According to PBE+U, LiCu2VF7 [C2/c] has an energy of formation of -2.47 eV/atom.
At the PET-OMat-S (machine-learned potential) level, GaBAsSb [R3m] (remark: doubtful: it includes the strain energy of another functional's geometry) shows an energy of formation of 0.23 eV/atom.
According to rev-vdW-DF2, orthorhombic SnTe [Cmcm] has an energy of formation of -0.28 eV/atom. In the lab, SnTe (NaCl structure (B1), Fm-3m) shows a formation enthalpy of -61.2 kJ/mol (298 K).
According to r2SCAN, hexagonal MoIr [P-6m2] has an energy of formation of -0.20 eV/atom.
At the PBEsol level, hexagonal AgIn [P-6m2] shows an energy of formation of 0.00 eV/atom.
According to LDA, cubic LiPt2Ge [Fm-3m] has an energy of formation of -0.57 eV/atom.
According to PET-OMAD-S (machine-learned potential), NaCl-type SnSe has an energy of formation of -0.45 eV/atom. In the lab, SnSe (Pnma) shows a formation enthalpy of -88.7 kJ/mol.
At the PET-OMat-S (machine-learned potential) level, rhombohedral Ga3V2As3 [R32] shows an energy of formation of -0.01 eV/atom.
According to PET-OMAD-S (machine-learned potential), trigonal Sn2ZnSeTe2 [P-3m1] has an energy of formation of -0.30 eV/atom.
At the r2SCAN+rVV10 level, Ti2Se3Te [P3m1] (remark: doubtful: it includes the strain energy of another functional's geometry) shows an energy of formation of -1.04 eV/atom.
At the PBEsol level, trigonal Sn4SSeTe6 [P3m1] (remark: doubtful: it includes the strain energy of another functional's geometry) shows an energy of formation of -0.06 eV/atom.
At the PET-OMat-S (machine-learned potential) level, cubic Mn3Ga [Pm-3n] shows an energy of formation of -0.05 eV/atom.